DFT results

## Nb at the Σ5 (210)[001] symmetric tilt grain boundary in fcc Ir, substituting on the most compressed Ir site, one solute atom per 0.83 nm²
r2SCAN meta-GGA results
remark: this method missed its lab check
segregation energy from substitutional solution in bulk iridium (negative when the solute is bound): 0.14 eV

## diffusion of the pair of substitutional Si and a vacancy on Al sites along the (112)[1-10] symmetric tilt grain boundary in θ-CuAl2
r2SCAN meta-GGA results
remark: not checked against measurements; the defect's lowest form includes an antisite, and might come apart; a lower path may exist
migration barrier E_m, [1-10] direction: 1.33 eV
migration barrier E_m, [11-1] direction: 1.25 eV
minimum migration barrier over directions, relative to the bulk value: 0.50 eV
migration barrier in the easiest direction minus the bulk's, plus the segregation energy: -0.63 eV